First-principles data

amorphous In-Ga-Zn-O (In:Ga:Zn = 2:1:1), In atom (neighbours O at 2.05, 2.07, 2.07 and 2.10 Å; nearest metal Ga at 2.98 Å; 2.12 Å from the defect) at an O vacancy (charge +2; the missing O was bonded to 4 In; nearest metals In at 2.1 Å, In at 2.2 Å, In at 2.6 Å, In at 2.9 Å and In at 3.5 Å) by r2SCAN (remark: not checked against measurements; a learned potential made the glass; without the cell's charged background, about 0.2 eV higher per unit of positive charge; with the core hole its sign may differ) -> ΔE$_{B}$(In 1s, initial state) with respect to the pristine-film In average 0.29 eV, initial-state chemical shift of the In 1s XPS binding energy from the same atom's defect-free value 0.42 eV
amorphous In-Ga oxide (In:Ga = 3:1), In atom (bonded to 4 O; to 5 O without the defect; 3.57 Å from the defect) at an O vacancy holding one H (charge -1; as H on metal; the missing O was bonded to 3 In and 1 Ga; nearest metals In at 2.0 Å, Ga at 2.1 Å, In at 2.5 Å, In at 3.3 Å and In at 3.6 Å) by r2SCAN (remark: not checked against measurements; a learned potential made the glass; it may ionize in a larger cell; metals trap two of the electrons, and in HSE06 such forms are almost never as stable as charge +1; includes a lasting rearrangement of the glass; without the cell's charged background, about 0.2 eV higher per unit of positive charge; with the core hole its sign may differ) -> ΔE$_{B}$(In 1s, initial state) with respect to the pristine-film In average 0.09 eV, initial-state chemical shift of the In 1s XPS binding energy from the same atom's defect-free value 0.06 eV
non-crystalline In-Zn oxide of metal composition In:Zn = 5:1, In atom (bonded to 5 O; 3.12 Å from the defect) at interstitial H (charge -1; as H on metal; nearest metals In at 2.0 Å, In at 2.0 Å, In at 2.7 Å, In at 3.1 Å and In at 3.2 Å) by r2SCAN (remark: not checked against measurements; a learned potential made the glass; usually not the lowest form at this charge; includes a lasting rearrangement of the glass; without the cell's charged background, about 0.2 eV higher per unit of positive charge; with the core hole its sign may differ) -> ΔE$_{B}$(In 1s, initial state) with respect to the pristine-film In average 0.05 eV, initial-state chemical shift of the In 1s XPS binding energy from the same atom's defect-free value 0.08 eV
amorphous In-Ga-Zn-O (In:Ga:Zn = 3:1:2), In atom (with a share of the trapped electrons; neighbours O at 2.14, 2.18, 2.22, 2.23 and 2.40 Å; nearest metal Ga at 3.06 Å; 1.94 Å from the defect) at an O vacancy (charge 0; the missing O was bonded to 2 In, 1 Ga and 1 Zn; nearest metals Ga at 1.5 Å, In at 1.9 Å, Zn at 2.0 Å, In at 2.6 Å and Ga at 3.0 Å) by r2SCAN (remark: not checked against measurements; a learned potential made the glass; with the core hole its sign may differ) -> ΔE$_{B}$(In 1s, initial state) with respect to the pristine-film In average 0.07 eV, initial-state chemical shift of the In 1s XPS binding energy from the same atom's defect-free value 0.41 eV
amorphous In-Ga oxide (In:Ga = 1:1), In atom (with a share of the trapped electrons; neighbours O at 2.16, 2.18, 2.23 and 2.32 Å; nearest metal In at 2.94 Å; 2.05 Å from the defect) at an O vacancy (charge 0; the missing O was bonded to 4 In; nearest metals In at 1.7 Å, In at 2.1 Å, In at 2.5 Å, In at 2.6 Å and Ga at 3.8 Å) by r2SCAN (remark: not checked against measurements; a learned potential made the glass; includes a lasting rearrangement of the glass; with the core hole its sign may differ) -> ΔE$_{B}$(In 1s, initial state) with respect to the pristine-film In average 0.24 eV, initial-state chemical shift of the In 1s XPS binding energy from the same atom's defect-free value 0.20 eV
amorphous In-Ga-Zn-O (In:Ga:Zn = 4:1:1), In atom (bonded to 5 O; 3.52 Å from the defect) at interstitial H (charge -1; as a hydroxyl; nearest metals In at 2.3 Å, Zn at 2.4 Å, In at 2.6 Å, In at 2.7 Å and In at 3.4 Å) by r2SCAN (remark: not checked against measurements; a learned potential made the glass; it may ionize in a larger cell; metals trap two of the electrons, and in HSE06 such forms are almost never as stable as charge +1; includes a lasting rearrangement of the glass; without the cell's charged background, about 0.2 eV higher per unit of positive charge; with the core hole its sign may differ) -> ΔE$_{B}$(In 1s, initial state) with respect to the pristine-film In average -0.02 eV, initial-state chemical shift of the In 1s XPS binding energy from the same atom's defect-free value -0.10 eV
non-crystalline InGaZnO$_{4}$ formed by cooling at 3 kelvin per picosecond, In atom (neighbours O at 2.05, 2.07, 2.13, 2.30, 2.39 and 2.51 Å; nearest metal Zn at 2.94 Å; 2.57 Å from the defect) at an O vacancy (charge +2; the missing O was bonded to 3 In; nearest metals In at 2.3 Å, In at 2.6 Å, In at 2.7 Å, Ga at 2.8 Å and Ga at 3.1 Å) by r2SCAN (remark: not checked against measurements; a learned potential made the glass; without the cell's charged background, about 0.2 eV higher per unit of positive charge; with the core hole its sign may differ) -> ΔE$_{B}$(In 1s, initial state) with respect to the pristine-film In average 0.71 eV, initial-state chemical shift of the In 1s XPS binding energy from the same atom's defect-free value 0.90 eV
amorphous In-Ga-Zn-O (In:Ga:Zn = 10:1:1), In atom (bonded to 5 O; 3.97 Å from the defect) at an O vacancy (charge +2; the missing O was bonded to 2 In, 1 Ga and 1 Zn; nearest metals Zn at 1.9 Å, In at 2.3 Å, In at 2.5 Å, Ga at 2.5 Å and Ga at 3.6 Å) by r2SCAN (remark: not checked against measurements; a learned potential made the glass; without the cell's charged background, about 0.2 eV higher per unit of positive charge; with the core hole its sign may differ) -> ΔE$_{B}$(In 1s, initial state) with respect to the pristine-film In average 0.39 eV, initial-state chemical shift of the In 1s XPS binding energy from the same atom's defect-free value 0.06 eV
amorphous In-Ga-Zn oxide (In:Ga:Zn = 4:2:3), In atom (bonded to 6 O; to 5 O without the defect; 3.41 Å from the defect) at an O vacancy (charge 0; the missing O was bonded to 1 In, 1 Ga and 1 Zn; nearest metals Ga at 1.5 Å, Zn at 1.6 Å, In at 2.1 Å, In at 3.2 Å and In at 3.4 Å) by r2SCAN (remark: not checked against measurements; a learned potential made the glass; with the core hole its sign may differ) -> ΔE$_{B}$(In 1s, initial state) with respect to the pristine-film In average 0.08 eV, initial-state chemical shift of the In 1s XPS binding energy from the same atom's defect-free value 0.09 eV
amorphous In-Ga-Zn-O (In:Ga:Zn = 2:1:2), In atom (bonded to 5 O; 3.13 Å from the defect) at interstitial H (charge -1; as a hydroxyl; nearest metals Zn at 2.3 Å, Ga at 2.5 Å, Ga at 2.5 Å, Zn at 2.6 Å and Zn at 2.8 Å) by r2SCAN (remark: not checked against measurements; a learned potential made the glass; metals trap two of the electrons, and in HSE06 such forms are almost never as stable as charge +1; without the cell's charged background, about 0.2 eV higher per unit of positive charge; with the core hole its sign may differ) -> ΔE$_{B}$(In 1s, initial state) with respect to the pristine-film In average -0.41 eV, initial-state chemical shift of the In 1s XPS binding energy from the same atom's defect-free value 0.10 eV
amorphous In-Ga-Zn-O (In:Ga:Zn = 1:4:1), In atom (with a share of the trapped electrons; neighbours O at 2.13, 2.24 and 2.24 Å; nearest metal In at 2.82 Å; 2.6 Å from the defect) at interstitial H (charge -1; as a hydroxyl; nearest metals Ga at 2.4 Å, Ga at 2.5 Å, In at 2.6 Å, Ga at 2.7 Å and In at 2.9 Å) by r2SCAN (remark: not checked against measurements; a learned potential made the glass; metals trap two of the electrons, and in HSE06 such forms are almost never as stable as charge +1; includes a lasting rearrangement of the glass; without the cell's charged background, about 0.2 eV higher per unit of positive charge; with the core hole its sign may differ) -> ΔE$_{B}$(In 1s, initial state) with respect to the pristine-film In average 0.45 eV, initial-state chemical shift of the In 1s XPS binding energy from the same atom's defect-free value 0.25 eV
non-crystalline In-Zn oxide of metal composition In:Zn = 1:3, In atom (bonded to 5 O; 2.78 Å from the defect) at an O vacancy holding two H (charge 0; as two H on metals; the missing O was bonded to 3 In and 1 Zn; nearest metals In at 2.1 Å, Zn at 2.1 Å, In at 2.2 Å, In at 2.6 Å and Zn at 2.9 Å) by r2SCAN (remark: not checked against measurements; a learned potential made the glass; with the core hole its sign may differ) -> ΔE$_{B}$(In 1s, initial state) with respect to the pristine-film In average 0.35 eV, initial-state chemical shift of the In 1s XPS binding energy from the same atom's defect-free value 0.04 eV
amorphous In-Ga-Zn-O (In:Ga:Zn = 3:2:1), In atom (bonded to 5 O; 2.62 Å from the defect) at an O vacancy (charge 0; the missing O was bonded to 3 In and 1 Ga; nearest metals In at 1.4 Å, Ga at 2.1 Å, In at 2.3 Å, In at 2.6 Å and Zn at 3.3 Å) by r2SCAN (remark: not checked against measurements; a learned potential made the glass; it may ionize in a larger cell; with the core hole its sign may differ) -> ΔE$_{B}$(In 1s, initial state) with respect to the pristine-film In average 0.46 eV, initial-state chemical shift of the In 1s XPS binding energy from the same atom's defect-free value 0.26 eV
In$_{2}$O$_{3}$ in the amorphous state, In atom (with a share of the trapped electrons; neighbours O at 2.10, 2.16, 2.25 and 2.43 Å; nearest metal In at 2.86 Å; 1.75 Å from the defect) at an O vacancy (charge 0; the missing O was bonded to 3 In; nearest metals In at 1.8 Å, In at 1.8 Å, In at 2.5 Å, In at 3.4 Å and In at 3.7 Å) by r2SCAN (remark: not checked against measurements; a learned potential made the glass; with the core hole its sign may differ) -> ΔE$_{B}$(In 1s, initial state) with respect to the pristine-film In average 0.62 eV, initial-state chemical shift of the In 1s XPS binding energy from the same atom's defect-free value 0.51 eV
non-crystalline In-Zn oxide of metal composition In:Zn = 1:1, In atom (neighbours O at 2.10, 2.18, 2.18, 2.19, 2.27 and 2.42 Å; nearest metal In at 3.23 Å; 3.53 Å from the defect) at an O vacancy (charge +2; the missing O was bonded to 3 In and 1 Zn; nearest metals In at 2.1 Å, Zn at 2.5 Å, In at 2.6 Å, In at 2.6 Å and In at 3.5 Å) by r2SCAN (remark: not checked against measurements; a learned potential made the glass; includes a lasting rearrangement of the glass; without the cell's charged background, about 0.2 eV higher per unit of positive charge; with the core hole its sign may differ) -> ΔE$_{B}$(In 1s, initial state) with respect to the pristine-film In average -0.29 eV, initial-state chemical shift of the In 1s XPS binding energy from the same atom's defect-free value -0.53 eV
amorphous In-Ga-Zn oxide (In:Ga:Zn = 1:2:1), In atom (bonded to 6 O; 3.81 Å from the defect) at an O vacancy holding one H (charge +1; as H on metal; the missing O was bonded to 1 In, 2 Ga and 1 Zn; nearest metals Ga at 1.8 Å, In at 2.0 Å, Ga at 2.5 Å, Zn at 2.6 Å and Ga at 3.7 Å) by r2SCAN (remark: not checked against measurements; a learned potential made the glass; without the cell's charged background, about 0.2 eV higher per unit of positive charge; with the core hole its sign may differ) -> ΔE$_{B}$(In 1s, initial state) with respect to the pristine-film In average -0.34 eV, initial-state chemical shift of the In 1s XPS binding energy from the same atom's defect-free value 0.06 eV
amorphous In-Ga-Zn-O (In:Ga:Zn = 5:1:6), In atom (with a share of the trapped electrons; neighbours O at 2.10, 2.21, 2.26 and 2.60 Å; nearest metal In at 2.86 Å; 4.55 Å from the defect) at interstitial H (charge -1; as a hydroxyl; nearest metals Zn at 2.4 Å, Zn at 2.5 Å, In at 2.6 Å, In at 2.6 Å and In at 3.1 Å) by r2SCAN (remark: not checked against measurements; a learned potential made the glass; it may ionize in a larger cell; metals trap two of the electrons, and in HSE06 such forms are almost never as stable as charge +1; includes a lasting rearrangement of the glass; without the cell's charged background, about 0.2 eV higher per unit of positive charge; with the core hole its sign may differ) -> ΔE$_{B}$(In 1s, initial state) with respect to the pristine-film In average 0.45 eV, initial-state chemical shift of the In 1s XPS binding energy from the same atom's defect-free value -0.08 eV
amorphous In-Zn oxide (In:Zn = 2:1), In atom (bonded to 7 O; to 6 O without the defect; 3.93 Å from the defect) at an O vacancy holding two H (charge 0; as two H on metals; the missing O was bonded to 4 In; nearest metals In at 2.1 Å, In at 2.2 Å, In at 2.7 Å, In at 3.0 Å and In at 3.5 Å) by r2SCAN (remark: not checked against measurements; a learned potential made the glass; the structure isn't a minimum in HSE06; with the core hole its sign may differ) -> ΔE$_{B}$(In 1s, initial state) with respect to the pristine-film In average -0.35 eV, initial-state chemical shift of the In 1s XPS binding energy from the same atom's defect-free value -0.32 eV
amorphous In-Ga-Zn-O (In:Ga:Zn = 1:1:2), In atom (bonded to 4 O and 1 H; to 5 O without the defect; 2.21 Å from the defect) at an O vacancy holding one H (charge +1; as H on metal; the missing O was bonded to 1 In, 1 Ga and 2 Zn; nearest metals Zn at 2.0 Å, Zn at 2.0 Å, In at 2.2 Å, Ga at 2.5 Å and Zn at 3.4 Å) by r2SCAN (remark: not checked against measurements; a learned potential made the glass; without the cell's charged background, about 0.2 eV higher per unit of positive charge; with the core hole its sign may differ) -> ΔE$_{B}$(In 1s, initial state) with respect to the pristine-film In average 0.82 eV, initial-state chemical shift of the In 1s XPS binding energy from the same atom's defect-free value 0.53 eV
amorphous In-Ga-Zn oxide (In:Ga:Zn = 5:1:3), In atom (bonded to 5 O and 1 H; to 6 O without the defect; 2.02 Å from the defect) at an O vacancy holding one H (charge -1; as H on metal; the missing O was bonded to 3 In and 1 Zn; nearest metals In at 1.9 Å, Zn at 2.3 Å, In at 2.3 Å, In at 2.5 Å and In at 3.7 Å) by r2SCAN (remark: not checked against measurements; a learned potential made the glass; it may ionize in a larger cell; metals trap two of the electrons, and in HSE06 such forms are almost never as stable as charge +1; without the cell's charged background, about 0.2 eV higher per unit of positive charge; with the core hole its sign may differ) -> ΔE$_{B}$(In 1s, initial state) with respect to the pristine-film In average -0.15 eV, initial-state chemical shift of the In 1s XPS binding energy from the same atom's defect-free value -0.18 eV